Computed values

Li3Mg3Hg2 (space group P-6m2), neutral Li vacancy, 24-atom cell, from the pure elements
functional: DFT-PBEsol
formation energy E_f: 0.92 eV

orthorhombic hafnium tungsten oxide (HfWO₅) (space group Pmc2₁, no. 26)
functional: DFT-PBEsol
remark: doubtful
unit-cell parameter c: 11.45 Å

tetragonal SnSiO₄ (space group P4̄2₁m, no. 113), (100) face, 8.9 Å slab
functional: DFT (LDA)
valence band maximum below the vacuum level: 7.92 eV

PaSb2, (100) film, about 9 Å thick, with P for the outermost Sb
functional: HSEsol
valence band maximum below the vacuum level: 4.48 eV

cesium oxide (Cs₂O), film, in (112̄0) orientation,, thickness ≈ 8 Å, K substituted for the outermost Cs
functional: DFT-r2SCAN
conduction band minimum below the vacuum level: 1.10 eV

LaSi2TaO8 (space group I-4m2)
functional: DFT-PBE
atomic volume: 12.1 A^3/atom

tetragonal Si₃Ge (space group P4̄m2, no. 115)
functional: DFT-PBE
highest Gamma-point phonon wavenumber of the calculated cell: 478.0 1/cm
mixing energy relative to Si and Ge in the Fd3̄m structure: 17.95 meV per atom

tetragonal K-Zn-Bi compound KZnBi (space group P4/nmm, no. 129)
functional: PET-OMat-S+D3(BJ) (machine-learned potential)
formation energy: -0.23 eV per atom

rhombohedral WSiC₂ (space group R3m, no. 160), C-site P (PC) (3-fold site), with 25% phosphorus
functional: DFT-r2SCAN
density of electronic states g(E) within roughly 0.4 eV on either side of the Fermi level: 0.468 states/eV per atom

Si2CGe (space group P3m1), (11-20) surface, 5.2 Å film
functional: DFT-PBE
density of electronic states g(E) within roughly 0.2 eV on either side of the Fermi level: 0.254 states/eV per atom

MnPTe₃, P-site Ge (GeP) in a sheet, 1 in every 6 substituted
functional: MACE-MPA-0 (machine-learned potential)
substitution energy E_sub: -0.57 eV

orthorhombic ZrGe₃O₈ (space group Immm, no. 71), Ge-site Nb (NbGe) (site 2 of 2), 1 in every 6 substituted
functional: DFT-r2SCAN
unit-cell edge length a: 6.108 Å
unit-cell parameter b: 6.403 Å
unit-cell parameter c: 6.509 Å
doped-site bond distance d_avg, averaged over the 6 nearest neighbours: 2.026 Å
change in average atomic volume: 3.086 %

hexagonal tin oxide (SnO₂) (space group P6₃mc, no. 186), free-standing 2D crystal, layer count 3
functional: rev-vdW-DF2
remark: doubtful
valence band maximum below the vacuum level: 8.51 eV
experiment: SnO2 (P42/mnm): ionisation energy 7.9 eV (valence band maximum relative to vacuum)

Co-Ti compound CoTi, film, in (110) orientation,, thickness ≈ 8 Å, Ga substituted for the outermost Ti
functional: DFT-PBEsol
density of electronic states g(E) within roughly 0.2 eV on either side of the Fermi level: 0.837 states/eV per atom
electron spin polarization in an energy window around EF: -3.52 %
maximum site-projected spin moment: 0.439 Bohr magnetons

orthorhombic Zn₅S₂Se₂Te (space group Imm2, no. 44), (100) face, 6.0 Å slab
functional: HSE03
calculated Eg^dir: 2.232 eV

trigonal Ga₃Al₃PAs₅ (space group P3m1, no. 156), As-site Te (TeAs) (site 5 of 5), 1 in every 20 substituted
functional: DFT (LDA)
calculated largest Eg near the Fermi energy: 0.933 eV
calculated E_gap (HOMO-LUMO): 0.000 eV

Sb₄S₃Te₃, free-standing 2D crystal
functional: DFT-HSE06
remark: doubtful
conduction band minimum below the vacuum level: 4.80 eV

trigonal HfSeTe (space group P3m1, no. 156), free-standing 2D crystal, layer count 3
functional: PBE+D3(BJ)
avg. NN distance rNN: 2.737 Å
thickness between the outermost atoms: 16.15 Å
average spacing between adjacent layers: 6.382 Å

TaSTe (space group R3m), sheet, 2 layers
functional: PBE+D3(BJ)
density of electronic states g(E) within roughly 0.2 eV on either side of the Fermi level: 0.750 states/eV per atom

trigonal platinum sulfide (PtS₂) (space group P3̄m1, no. 164), free-standing 2D crystal, layer count 3
functional: PET-OMAD-S+D3(BJ) (machine-learned potential)
cleavage energy: 0.99 J m⁻²

α-SnO, free-standing 2D crystal, layer count 2
functional: PBE+D3(BJ)
cleavage energy: 0.58 J m⁻²

tetragonal zirconium titanium nitride (ZrTiN₂) (space group P4/mmm, no. 123), (110) face, 6.6 Å slab
functional: DFT-PBEsol
density of electronic states g(E) within roughly 0.2 eV on either side of the Fermi level: 0.427 states/eV per atom

tetragonal Pb₃SnSeTe₃ (space group P4/mmm, no. 123), (110) face, 16.1 Å slab
functional: PBE0
calculated bandgap energy: 1.18 eV

trigonal Au-Ag-Sn compound AuAgSn₂ (space group P3̄m1, no. 164)
functional: DFT (LDA)
formation energy: -0.13 eV per atom